DFT results

compound  space group  case  lab value  method  result
PdAsP  Cc  -  PdAsP (phase not stated): band gap 0.45 eV (ceramic, thermal gap, from data above 550 K, resistivity vs temperature)  DFT (r2SCAN)  calculated bandgap 0.7 eV
strontium magnesium selenide SrMg4Se5  #44  -  -  DFT (r2SCAN)  shear modulus μ 13 GPa; Young's modulus E 37 GPa
calcium zinc gallium germanide CaZn4Ga2Ge2  #123  -  -  DFT (r2SCAN)  width of the photon-energy interval showing hyperbolic behaviour 0.00 eV; chroma in the L*a*b* color space 1; perceptual lightness L* 85; a* 1; b* (yellowness/blueness) -1; plasma energy (minimum over polarisation directions) 5.39 eV
scandium copper nitride Sc3CuN  #221  -  -  r²SCAN+rVV10  total magnetic moment per atom 0.2 Bohr magnetons per atom
scandium ruthenium antimonide ScRu2Sb  #225  -  -  r²SCAN+rVV10  volume 16 Å³/atom
lithium fluoride  #160  -  LiF (rock salt, Fm-3m): electronic permittivity 1.92  DFT (r2SCAN)  high-frequency dielectric constant ε_∞ 1.83; frequency of the lowest Γ-point optical mode 83 cm⁻¹; top of the phonon spectrum at Γ with the LO–TO correction applied 688 cm⁻¹; average frequency ω_avg of the polar lattice vibrations 450 cm⁻¹
intermetallic Ra3BaPt2  #160  wavelength: 633, thickness: 10  -  r²SCAN, from the optical spectrum  Drude plasma frequency 2.55 eV
tin monosulfide  #40  -  -  r²SCAN+rVV10  total magnetic moment per atom 0.0 Bohr magnetons per atom
Ge1 Hf2 P1  #194  -  -  phonons alone in PBEsol, at 300 K  electron MFP at room temperature 2.8 nm
iodine monobromide  #63  -  -  HSE06+D3  calculated bandgap 2.4 eV
Cs1 O2 Sb1  #57  -  -  DFT (r2SCAN)  calculated bandgap 3.5 eV
As2 Ba2 K4 O1  #139  -  -  r²SCAN+rVV10  ρ 3.78 g/cc; cohesive energy 3.06 eV per atom